DFT results

| formula | space group | system | method | remark | result |
|---|---|---|---|---|---|
| Zn(C2H5)2F_ads + WOF3_ads → WO(C2H5)F3_ads + Zn(C2H5)F_ads over W(110) | - | - | rev-vdW-DF2 | this method missed its lab check; an adsorbate has partly split; the path's real top is probably higher; only an estimate, as no saddle converged | energy barrier measured from the isolated adsorbed reactants 0.86 eV |
| adsorbate-free Co(0001) surface | - | ordered monolayer of the phosphonic acid C18H39O3P (R-PO(OH)2 → RPO3* + H2, R = octadecyl), packing density 4.76 molecules/nm², 1 per supercell | optB88-vdW on rev-vdW-DF2 geometries | this kind of calculation missed its lab check; such changes were mostly too negative; noisy by about 0.05 eV | WF shift vs. uncoated substrate -1.76 eV |
| reaction Cu(P(CH3)3)(Cp)* → Cu(P(CH3)3)* + (Cp)* on Al-terminated θ-CuAl2(001) precovered with 2.7 CH3CH(CH2)CH3 per nm² | - | slab area 1.83 × 10⁻¹⁴ cm² per cell | rev-vdW-DF2 | the saddle has no imaginary mode on a rigid slab; the surface itself rearranges; the layer rearranges into a higher form than its reference, and a lower one may exist; the search may have missed a lower arrangement of the layer | Cu-C bond length in the transition state (breaking bond) 2.86 Å; net QTAIM charge on the adsorbate in the transition state -2.12 e; zero-point energy contribution to the forward activation barrier 0.00 eV |
| amorphous indium-gallium oxide (3:1 In:Ga) | - | In atom (bonded to 5 O; 2.76 Å from the defect) at an O vacancy (charge 0; the missing O was bonded to 3 In and 1 Ga; nearest metals In at 1.5 Å, In at 2.4 Å, Ga at 2.5 Å, In at 2.6 Å and In at 2.8 Å) | DFT (r2SCAN) | such values missed their lab check, which had only other elements; a learned potential made the glass; it may ionize in a larger cell; includes a lasting rearrangement of the glass; the sign means little, as η is near 1 | ¹¹⁵In quadrupolar coupling constant C_Q -139 MHz; η_Q 0.98 |
| bare molybdenum (110) substrate | - | band of the antisymmetric C-H stretch of CH2 bonded to C and S (mixed with the antisymmetric C-H stretch of CH3 bonded to C; one mode per cell) at the reacting site after the step EtSH → SEt* + H* (EtSH dissociates at a bond to H), computational cell 1.1 nm² in area | rev-vdW-DF2 | not checked against measurements; the product may have lower forms | IR intensity per cell from the dynamic dipole normal to the surface 0.2 km/mol |
| adsorbate-free Al(111) surface | - | ordered monolayer of the phosphonic acid C10H6F17O3P (R-PO(OH)2 → RPO3* + H2, R = 1H,1H,2H,2H-perfluorodecyl), packing density 2.9 molecules/nm², 1 per supercell | rev-vdW-DF2 | - | no. of gauche bonds in tails 0 per cell; mean molecule–substrate bond count 3 per molecule; average distance from the adsorbate's O to the surface Al atoms it is bonded to 1.86 Å |
| RhSi | Pnma | Y migration by the vacancy mechanism, on Rh's site, paired with a vacancy of Rh, axes b < a < c | optB86b-vdW on r²SCAN geometries | not checked against measurements; may not be converged with the cell's size; the host rearranges differently round the pair and the lone vacancy | solute–vacancy binding energy (positive = attractive) 1.40 eV |
| α-PdCl2(110) surface | - | reaction Pd* + Cl* + C2H6(g) → Pd(C2H5)* + HCl(g) at a top Pd atom (originally bonded to 4 Cl), periodic surface cell, 1.55 nm² in area | rev-vdW-DF2//r²SCAN+rVV10 | not checked against measurements | energy of reaction for ligand uptake 1.60 eV |